rVV10 predicts that monoclinic Nb4SeTe7 [Pm] has a volume of 27.7 Å³/atom. PBEsol gives rhombohedral Co2PtNi2 [R3m] (+3.6% biaxial strain parallel to (11-20)) a computed band gap of 0.00 eV.